Task: estimate the ωB97M-V/C-PCM//B3LYP-D4 result for aqueous Sn-O scission with H2O2 as the etching species (no O-O cleavage, Sn(OH)-OSnOH cluster for SnO) (3 extra explicit H2O, [etchant] = 1 M, incoming ligand coordinates to the metal first) (remark: this method missed its lab check; the metal has fewer neighbors than in many solids, so may react far more easily than its film; the metal may hold too few waters; ωB97M-V's barriers on metals are below measured ones; forms with a further bridge, which can be much lower, were left out).
Answer: activation free energy at 25 °C (largest rise from the reactants or any earlier minimum) 37.5 kJ/mol and common logarithm of the transition-state theory (TST) rate per bond per second in 1 molar etchant at 25 °C 6.2

Task: estimate the rev-vdW-DF2//r²SCAN+rVV10 result for the reaction Sn* + 4 F* + HBr(g) → Sn vacancy + SnF3Br(g) + HF(g) at a top Sn atom (originally bonded to 6 F) on SnF4(001) (1.65 nm² cell) (remark: r2SCAN+rVV10 missed its lab check on which materials etch).
Answer: energy of the overall reaction per atom removed 2.66 eV

Q: What does HSE06 ΔSCF on r²SCAN+rVV10 geometries give for an N atom (in C8H20N2OTa; bonded to 2 C and Ta) of the adsorbed product of the step O-Ta(NtBu)(NEt2)2* + H2O → O-Ta(NtBu)(NEt2)(OH)* + HNEt2 (earlier: Ta(NtBu)(NEt2)3 binds at O-H and loses NEt2 as HNEt2) on OH-terminated amorphous Ta2O5 (4.7 OH nm⁻²) (coverage 0.79 × 10¹⁴ cm⁻²) (remark: its lab check passed, but had no case like this; one small patch, and a learned potential made the glass; the surface is metastable, as it has a lower form; the product may have lower forms)?
A: The E_B(N 1s) (adsorbate-free surface E_vac = 0, calibrated to one experimental line) is 402.99 eV.

Q: What does HSE06-D3(BJ)//r²SCAN+rVV10 give for the etch step CF3I(g) → CF2 (on 1 Ga) + F (on 1 Ga) + I (on 1 P) (CF3I breaking its C-I bond) on clean GaP(110) surface (periodic surface cell, 1.25 nm² in area) (remark: not checked against measurements)?
A: The adsorption energy E_ads prior to reaction, with negative values for exothermic adsorption is -0.75 eV and the reaction energy relative to the separated reactants is -0.45 eV.

Q: What does r²SCAN+rVV10//rev-vdW-DF2 give for the reaction Co(tmeda)Cl2(g) + 2 AlH3(N(CH3)3)(g) → Co(s) + 2 AlCl(g) + CH3N(CH3)CHCHN(CH3)CH3(g) + 2 N(CH3)3(g) + 4 H2(g) (tmeda: tetramethylethylenediamine) (remark: this method missed its lab check, putting depositions too far uphill)?
A: The reaction energy (electronic) is 4.28 eV, the Gibbs reaction energy at 200 °C, all gases at 1 bar each is -0.07 eV, the Gibbs reaction energy at 300 °C, all gases at 1 bar each is -0.87 eV and the Gibbs reaction energy at 400 °C, all gases at 1 bar each is -1.68 eV.

Task: estimate the r²SCAN with semicore states result for a Zn atom (bonded to 4 O at 1.93 to 2.08 Å) in non-crystalline In-Zn oxide of metal composition In:Zn = 2:1 (defect-free quenched configuration #5) (remark: such values missed their lab check; a learned potential made the glass).
Answer: ⁶⁷Zn C_Q 21.2 MHz

Q: What does DD-r²SCAN give for Tc on Zn's site in wurtzite ZnO (space group P63mc) (net spin 3 μB at charge +2 and 4 μB at charge +1, in a metastable form at charge +2) (remark: such values missed their lab check)?
A: The energy released on relaxing charge state +2 from the equilibrium geometry of charge state +1 to its own is 1.19 eV, the Huang-Rhys parameter for charge state +2, from the relaxed geometry of charge state +1 is 27, the accepting-mode phonon energy ħΩ for charge state +2, along the +2/+1 configuration coordinate is 40 meV, the energy released on relaxing charge state +1 from the equilibrium geometry of charge state +2 to its own is 1.24 eV, the Huang-Rhys parameter for charge state +1, from the relaxed geometry of charge state +2 is 31 and the accepting-mode phonon energy ħΩ for charge state +1, along the +2/+1 configuration coordinate is 37 meV.

Q: What does rev-vdW-DF2 give for the reaction Al(EtCp)I2* → AlI2* + (EtCp)* on Al-terminated Ni2Al3(10-11) (remark: this method puts whole depositions too far uphill; an adsorbate's ring lies on the surface, and has nearly left its metal)?
A: The reaction energy with each species adsorbed separately is -0.23 eV.

Q: What does a mean-field microkinetic model on optB88-vdW//rev-vdW-DF2 (worse than guessing on published processes) give for thermal ALD of W on W(110) using WOCl4 and CH3CH2OH (doses: 10 Pa for 2 s then 100 Pa for 10 s, with 5 s purges) (remark: this model missed its lab check; no growth of W, with solid WCl3 favoured; that may be false, as this functional puts deposition too far uphill)?
A: The net areal density of W atoms added per cycle at 200 °C is 0.00 atoms/nm².

Q: What does r2SCAN meta-GGA give for amorphous CaMgSi2O6 with one added Ir atom (charge q = +2, E_F − E_VBM = E_g/2, mean of the per-cell minimum-energy sites) (remark: not checked against measurements; a learned potential made the glass)?
A: The solution energy relative to bulk Ir is 4.33 eV and the solution energy referenced to the isolated Ir atom is -2.77 eV.

Task: estimate the ωB97M-V//ωB97X-D3(BJ) result for the dissociation of Cr(CO)5(OH2)⁺ into Cr(CO)5⁺ and H2O in the gas phase (remark: not checked against measurements; far from the other functionals; the double hybrid and the other functionals disagree; a ground state's spin is unsure).
Answer: reaction energy for dissociation at 0 K 1.37 eV

Task: estimate the LC-ωPBE-D3(BJ)/SMD//B3LYP-D4 result for the aqueous oxidation of the Zn-Te bond of Zn(OH)(H2O)2-TeH (a cluster model of ZnTe) by Br2 (3 further explicit waters, etchant at 1 mol/L, multistep oxidation) (remark: this method missed its lab check; no saddle was found, so a constrained structure stands in for it; in ωB97M-V/SMD it lies below a neighboring minimum, so is no barrier from that side; includes the metal's uptake of water; the metal may hold too few waters).
Answer: ΔG_TS2 (Br-Br breaking, T = 25 °C, relative to the free reactants) -93.0 kJ/mol and free energy of the Te–Br bond-forming transition state TS3 relative to the isolated reactants at 25 °C -125.0 kJ/mol

Task: estimate the LC-ωPBE-D3(BJ)/SMD//B3LYP-D4 result for the aqueous cleavage of the Ge-Si bond of GeH2-Si on an edge of a ten-atom cage cut from silicon and capped with H, as on a (100) face, with Si elsewhere (a cluster model of SiGe) by water (pure water, 3 explicit water molecules added, direct reaction, no adduct formed) (remark: this method missed its lab check; the change with temperature is unreliable; rough, as its top isn't a saddle; ωB97M-V's barriers for Ge and SiGe are far above those from measured etch rates).
Answer: base-10 logarithm of the per-bond Eyring rate (s⁻¹) in neat water at 80 °C -17.1 and base-10 logarithm of the per-bond Eyring rate (s⁻¹) in neat water at 160 °C -13.0

Q: What does harmonic transition-state theory on RPBE//rev-vdW-DF2 give for the MoO2I2* + Al* → MoO2I* + AlI* step on the (111) surface of Mo (remark: a bond is so stretched that an adsorbate may be little more than its pieces; the barrier may be far too high, as the path may not begin at the reactant's lowest pose)?
A: The log10 of the forward rate constant in s⁻¹ at 200 °C, per site at unit coverages is 2.5, the log10 of the forward rate constant in s⁻¹ at 300 °C, per site at unit coverages is 4.3 and the log10 of the forward rate constant in s⁻¹ at 400 °C, per site at unit coverages is 5.5.

Task: estimate the r2SCAN meta-GGA result for an O atom (bonded to 1 In and 2 Ga; 3.28 Å from the defect) at an O vacancy holding one H (charge +1; as H on metal; the missing O was bonded to 3 In and 1 Ga; nearest metals Ga at 1.9 Å, In at 2.1 Å, In at 2.3 Å, In at 2.7 Å and In at 3.6 Å) in non-crystalline In-Ga oxide of metal composition In:Ga = 1:2 (remark: such values missed their lab check; a learned potential made the glass).
Answer: ¹⁷O quadrupolar coupling constant C_Q 4.23 MHz and quadrupolar asymmetry 0.35

Q: What does RPBE give for the Ni-Al compound NiAl (space group Pm-3m, no. 221) (sheared along [1-10] on (110), cell otherwise free to relax)?
A: The shear stress based on instantaneous area at a shear strain γ of 42% is 13.6 GPa and the shear stress based on instantaneous area at a shear strain γ of 45.5% is 15.5 GPa.